Computed values

Compound & Symmetry & Functional & Remark & Result \\
\hline
Mg2BaAs2 & I4/mmm & HSE & - & theoretical band gap Eg 1.08 eV \\
Ir2RuB2 & P63/mmc & r²SCAN & - & mean atomic volume 11.2 Å^3/atom \\
Ti4MnGa3 & I4/mcm & r²SCAN & - & mean atomic volume 15.9 Å^3/atom \\
TiU2O6 & C2/c & r²SCAN & the magnetic order is undecided & highest magnetic moment on any atom 1.66 Bohr magnetons; volume magnetization μ0M 0.41 T; E(lowest non-FM order) − E(FM) 1 meV per magnetic atom \\